First-principles data

1. orthorhombic ZrHf2N in Cmmm, -1.2% [010] uniaxial strain: r2SCAN meta-GGA (remark: without LO-TO splitting) maximum zone-center phonon frequency (no LO-TO splitting) 620 cm^-1
2. Zr6Ti4ZnAg in I4/mmm: r2SCAN meta-GGA density of states within about 0.4 eV of the Fermi energy 1.103 states/eV per atom
3. tetragonal AlZrSc in P4/nmm: DFT (PBEsol) electrical resistivity at 300 K 41.7 μΩ·cm
4. trigonal In5AlP6 in P-31m: HSE06 hybrid DFT heat of formation 0.00 eV/atom
5. monoclinic Cu2Y2Sn2As3P in Cm: r2SCAN meta-GGA volume per atom 22.7 A^3/atom
6. In2BNP2 in Cm, -1.5% uniaxial strain along [001]: DFT (PBEsol) theoretical Eg 0.00 eV
7. BaCoF6 in R-3m: HSE06 hybrid DFT (remark: without LO-TO splitting) maximum zone-center phonon frequency (no LO-TO splitting) 586 cm^-1
8. tetragonal SnMnCd in P4/nmm: HSE06 hybrid DFT (remark: not the ground state) theoretical Eg 0.00 eV
9. monoclinic Pb2Cd2AsP2Sb in C2: r2SCAN meta-GGA lowest ω_opt(Γ) (< 0 if imaginary) 39.72 cm^-1
10. laitakarite (Bi4Se3) in R-3m, +3% biaxial strain in the (0001) plane: DFT-LDA lowest ω_opt(Γ) (< 0 if imaginary) 29.12 cm^-1
11. hexagonal GaCuHf in P-6m2: r2SCAN+SOC density of states within about 0.4 eV of the Fermi energy 0.341 states/eV per atom
12. WFe2Ni in P4/mmm, at 7.5 GPa: optB88-vdW density of states within about 0.2 eV of the Fermi energy 0.824 states/eV per atom, mean Fermi velocity ⟨vF⟩ 2.661 10⁵ m/s, spin polarization P close to the Fermi level -37.79 %, largest atomic spin magnetic moment 1.044 μ_B
13. monoclinic MnCa3C4 in C2/m: optB88-vdW magnetic moment 0.25 Bohr magnetons per atom
14. tetragonal Ga2FeSe4 in I-42m: HSE06 hybrid DFT magnetic moment 0.00 Bohr magnetons per atom
15. Zr2W3Al in R-3m: BEEF-vdW heat of formation -0.16 eV/atom
16. orthorhombic HfGeO4 in Cmmm, (001) in-plane biaxial strain of +3%, no out-of-plane cell relaxation: evGW0@r2SCAN theoretical minimum direct band gap 3.572 eV